| crystal | space group | method | result |
|---|---|---|---|
| NiZrWN4 | P2/c | DFT (r2SCAN) | formation energy -0.54 eV per atom |
| GaNbSc | #129 | DFT (r2SCAN) | volumetric mass density 5.93 g/cm^3; E_hull (compound itself excluded from the hull) -3 meV per atom; cohesion energy 4.91 eV per atom; density of states at the Fermi level 0.35 per eV per atom |
| Ni24Fe3Ge5 | #221 | DFT (r2SCAN) | bulk modulus 209 GPa |
| AlInCuTe4 | #82 | r2SCAN+rVV10 | V/N 30.6 A^3/atom |
| YSc2Ge | P42/n | DFT (r2SCAN) | volumetric mass density 4.37 g/cm^3; E_hull (compound itself excluded from the hull) 73 meV per atom; cohesion energy 4.58 eV per atom; density of states at the Fermi level 0.81 per eV per atom |
| MoSc2O6 | #60 | DFT (r2SCAN) | net magnetization 0.00 μB/atom |
| delta-NbN(100) | - | DFT (r2SCAN) | specific surface energy 1.22 J/m^2 |
| MoVTiSe5 | #2 | r2SCAN+rVV10 | V/N 20.3 A^3/atom |
| Yb2La2Te5 | #63 | r2SCAN+rVV10 | volumetric mass density 6.81 g/cm^3; E_hull (compound itself excluded from the hull) 46 meV per atom; cohesion energy 4.65 eV per atom; density of states at the Fermi level 0.55 per eV per atom |
| Pd2NiLi | #123 | DFT (r2SCAN) | V/N 13.1 A^3/atom |
| Ni2La2Se5 | #55 | r2SCAN+rVV10 | volumetric mass density 6.38 g/cm^3; E_hull (compound itself excluded from the hull) 200 meV per atom; cohesion energy 4.80 eV per atom; density of states at the Fermi level 0.11 per eV per atom |
| TaRuHfO7 | #14 | r2SCAN+rVV10 | formation energy -2.60 eV per atom |